DFT results

At the PBE level, Cs2SiSe3 (C2/m) shows a ΔH_f of -1.02 eV/atom.
At the PBE level, LiScZn2Si2 (P-3m1) shows a volume of 15.9 Å³/atom.